Simulation summary

| crystal | case | functional | remark | result |
|---|---|---|---|---|
| Ti at the Σ3 (112)[1-10] symmetric tilt grain boundary in fcc Cu | substituting for Cu 2.5 Å from the boundary plane, one solute atom per 0.63 nm² | r²SCAN | this method missed its lab check | ΔE_seg (bulk Cu substitutional reference, negative = exothermic segregation) 0.03 eV |
| Co at the coincidence interface of Cu(111) with N-terminated wurtzite AlN(000-1) | substituting for Cu 0.8 Å from the interface plane, one solute atom per 0.72 nm², matched at 13:9 surface cells, rotated by 13.9°, AlN strained by -2.2% and -2.2% | r²SCAN | not checked against measurements; an idealized interface, with no sites tried inside the AlN | ΔE_seg (bulk Cu substitutional reference, negative = exothermic segregation) -0.27 eV |
| phosphorus at the commensurate interface between Cu(111) and the Ta-terminated (0001) surface of trigonal Ta₂N | solute coverage 1 atom per 0.72 nm², 13:9 coincidence cell, 13.9° rotation, Ta₂N strained -1.2% and -1.2% | r²SCAN | not checked against measurements; an idealized interface, with no sites tried inside the Ta2N | min E_seg vs. substitutional solute in bulk Cu (E_seg < 0: segregation favored) -0.91 eV |
| Ti impurity at the coincidence-matched Cu(111)/Ta(110) (bcc) heterointerface | area per solute 0.78 nm², surface cell ratio 14:10, relative rotation 10.2°, residual Ta strain 3.1% / -2.7% | RPBE | not checked against measurements; an idealized interface, with no sites tried inside the Ta | min E_seg vs. substitutional solute in bulk Cu (E_seg < 0: segregation favored) -0.36 eV |